Calculated properties

* Mg6YAg4 (space group P-6m2, hexagonal), Au_Mg center (4-fold site), 1 of 18 replaced: MACE-MPA-0 (machine-learned potential) substitution energy E_sub -0.5 eV